Calculated properties

We ran LAK on r2SCAN geometries on a Ga atom (bonded to 4 O; 3.74 Å from the defect) at an O vacancy (charge +2; the missing O was bonded to 1 Ga and 2 Zn; nearest metals Zn at 2.2 Å, Ga at 2.3 Å, Zn at 2.5 Å, Zn at 3.1 Å and Ga at 3.7 Å) in low-density amorphous structure of InGaZnO4 at 5.53 grams per cubic centimetre (remark: such values missed their lab check; a learned potential made the glass) and found that its NQCC C_Q for Ga-71 is 10.5 MHz.
When a Ga atom (bonded to 4 O; 3.91 Å from the defect) at interstitial H (charge +1; as a hydroxyl; nearest metals In at 2.5 Å, Zn at 2.5 Å, In at 2.7 Å, In at 2.7 Å and Zn at 2.7 Å) in amorphous In-Ga-Zn oxide (In:Ga:Zn = 1:1:2) is calculated with r2SCAN meta-GGA (remark: such values missed their lab check; a learned potential made the glass), the NQCC C_Q for Ga-71 is 24.2 MHz and the quadrupolar asymmetry parameter ηQ is 0.41.
We ran HSE06 on r2SCAN geometries on a Ga atom (bonded to 5 O; to 4 O without the defect; 2.91 Å from the defect) at interstitial H (charge -1; as a hydroxyl; nearest metals In at 2.6 Å, In at 2.7 Å, Ga at 2.9 Å, Ga at 3.0 Å and Ga at 3.2 Å) in amorphous In-Ga-O with In:Ga = 1:2 (remark: such values missed their lab check; a learned potential made the glass; metals trap two of the electrons, and in HSE06 such forms are almost never as stable as charge +1; includes a lasting rearrangement of the glass; the sign means little, as η is near 1) and found that its NQCC C_Q for Ga-71 is 17.2 MHz.
We ran LAK on r2SCAN geometries on a Ga atom (bonded to 5 O at 1.84 to 1.97 Å) in a-Ga2O3 (pristine, quenched model 1) (remark: such values missed their lab check; a learned potential made the glass) and found that its NQCC C_Q for Ga-71 is 18.8 MHz.
When a Ga atom (with a share of the trapped electrons; neighbours O at 1.89, 1.98 and 2.05 Å; nearest metal Ga at 2.48 Å; 1.66 Å from the defect) at an O vacancy holding one H (charge -1; as H on metal; the missing O was bonded to 3 Ga; nearest metals Ga at 1.5 Å, Ga at 1.7 Å, Ga at 2.1 Å, Ga at 3.2 Å and Ga at 3.4 Å) in amorphous Ga-Zn oxide (Ga:Zn = 5:1) is calculated with LAK on r2SCAN geometries (remark: such values missed their lab check; a learned potential made the glass; metals trap two of the electrons, and in HSE06 such forms are almost never as stable as charge +1), the NQCC C_Q for Ga-71 is -38.9 MHz and the quadrupolar asymmetry parameter ηQ is 0.37.
When a Ga atom (bonded to 4 O at 1.82 to 1.94 Å) in amorphous indium gallium zinc oxide with an atomic ratio of In:Ga:Zn = 2:1:1 (pristine, quenched model 2) is calculated with r2SCAN meta-GGA (remark: such values missed their lab check; a learned potential made the glass), the NQCC C_Q for Ga-71 is 18.4 MHz and the quadrupolar asymmetry parameter ηQ is 0.75.
When a Ga atom (bonded to 4 O; 2.75 Å from the defect) at interstitial H (charge +1; as a hydroxyl; nearest metals Ga at 2.4 Å, Zn at 2.6 Å, In at 2.6 Å, Ga at 2.7 Å and Zn at 2.9 Å) in amorphous indium gallium zinc oxide with an atomic ratio of In:Ga:Zn = 1:3:2 is calculated with r2SCAN meta-GGA (remark: such values missed their lab check; a learned potential made the glass), the NQCC C_Q for Ga-71 is 18.6 MHz and the quadrupolar asymmetry parameter ηQ is 0.17.
When a Ga atom (bonded to 4 O at 1.81 to 1.88 Å) in amorphous Ga-Zn-O with Ga:Zn = 2:1 (pristine, quenched model 1) is calculated with LAK on r2SCAN geometries (remark: such values missed their lab check; a learned potential made the glass), the NQCC C_Q for Ga-71 is 11.2 MHz.
When a Ga atom (bonded to 4 O; 2.84 Å from the defect) at interstitial H (charge -1; as a hydroxyl; nearest metals Ga at 2.3 Å, Zn at 2.3 Å, In at 2.6 Å, Ga at 2.8 Å and Ga at 3.0 Å) in amorphous indium gallium zinc oxide with an atomic ratio of In:Ga:Zn = 1:2:1 is calculated with LAK on r2SCAN geometries (remark: such values missed their lab check; a learned potential made the glass; it may ionize in a larger cell; metals trap two of the electrons, and in HSE06 such forms are almost never as stable as charge +1), the NQCC C_Q for Ga-71 is -18.0 MHz.
When a Ga atom (bonded to 4 O; 3.77 Å from the defect) at an O vacancy holding one H (charge +1; as H on metal; the missing O was bonded to 3 Ga; nearest metals Ga at 1.8 Å, Ga at 2.3 Å, Ga at 2.8 Å, Ga at 3.0 Å and Ga at 3.1 Å) in amorphous indium gallium zinc oxide with an atomic ratio of In:Ga:Zn = 1:4:1 is calculated with HSE06 on r2SCAN geometries (remark: such values missed their lab check; a learned potential made the glass), the NQCC C_Q for Ga-71 is 25.0 MHz.
When a Ga atom (neighbours O at 1.84, 1.86 and 1.88 Å; H at 1.72 and 1.91 Å; nearest metal In at 3.02 Å; 1.72 Å from the defect) at an O vacancy holding two H (charge 0; as two H on metals; the missing O was bonded to 2 In and 2 Ga; nearest metals Ga at 1.7 Å, Ga at 2.2 Å, In at 2.4 Å, In at 2.4 Å and Zn at 3.6 Å) in amorphous indium gallium zinc oxide with an atomic ratio of In:Ga:Zn = 4:2:3 is calculated with HSE06 on r2SCAN geometries (remark: such values missed their lab check; a learned potential made the glass), the NQCC C_Q for Ga-71 is 24.4 MHz and the quadrupolar asymmetry parameter ηQ is 0.52.